Computed values

According to r2SCAN+rVV10 on r2SCAN geometries, cleavage through a sheet of V on Ir sites in the (111) plane of Ir [Fm$\bar{3}$m] (vanadium sheet concentration 3.91/nm², equivalent to 1 in every 4 primitive planar cells, neutral supercell, split at an interlayer distance of 2.22 Å) (remark: not checked against measurements) has a W$_{sep}$(with V) − W$_{sep}$(pure) per V atom for rigid cleavage of 0.62 eV, a rigid-block cohesive strength estimated at the separation of maximum traction in r2SCAN of 46.5 GPa and a relative change in peak traction compared with the pure crystal, estimated at the r2SCAN peak opening of 3.2 %.